Within WC, intermetallic AuInSn [F-43m, #216] is found to have a density of states within about 0.2 eV of the Fermi level of 0.352 states/eV per atom and a mean Fermi velocity of 10.84 10⁵ m/s. Within r2SCAN+rVV10, C3 Pb1 Si3 Sn1 [Pm, #6] is found to have a density of states within about 0.2 eV of the Fermi level of 0.284 states/eV per atom. Within DFT-LDA, Sc6CuP2 [P-62m] is found to have a density of states within about 0.2 eV of the Fermi level of 1.394 states/eV per atom and a largest spin moment on one atom of 0.000 μB. Within r2SCAN+SOC, B1 Hf5 N4 [I4/m, #87] (under 6 GPa pressure) is found to have a density of states within about 0.2 eV of the Fermi level of 0.239 states/eV per atom.